Computed values

Within r2SCAN+rVV10, a neutral vacant phosphorus site (site 6 of 6) in rhombohedral AlIn7P6As2 (space group No. 160) (48-atom host supercell, chemical potentials taken from the elemental phases) (remark: doubtful: it includes the strain energy of another functional's geometry) is found to have a defect formation energy of 2.81 eV. Within OFR2, a lutetium dopant on a scandium site in trigonal Ga3Ir2Sc3 (space group No. 157) (1 of 9 replaced) (remark: doubtful: it includes the strain energy of another functional's geometry) is found to have a ΔE_sub of 0.12 eV.